Calculated properties

transition-state theory on optB88-vdW//r2SCAN+rVV10 (no better than guessing on published processes) predicts that the initial uptake of tricarbonyl(2,3-dimethylbutadiene)ruthenium after the inhibitor acetylacetone (enol) (100 Pa; a full layer wherever it stays) on bare Ru(0001) against SiOCH (modelled by methylated amorphous SiO2 with 2.8 Si-CH3 and 1.4 OH per nm²) (precursor pressure of 10 Pa) (remark: r2SCAN+rVV10 missed its lab check on sticking probabilities; first steps on ideal surfaces, not a film's selectivity; one patch of a glass that a learned potential made; the limits are for a further step that takes 1 s or no time; the slab may have a lower form; this approach missed its lab check on selectivity; uptake on Ru(0001) may be too high; uptake on SiOCH may be too low) has a lower bound on log10 of the ratio of uptake rates, Ru(0001) to SiOCH, at 250 °C of -5.5, a lower bound on log10 of the ratio of uptake rates, Ru(0001) to SiOCH, at 350 °C of -4.6, an upper limit of log10(R_Ru(0001)/R_SiOCH) for uptake at 250 °C of -3.7 and an upper limit of log10(R_Ru(0001)/R_SiOCH) for uptake at 350 °C of -2.1.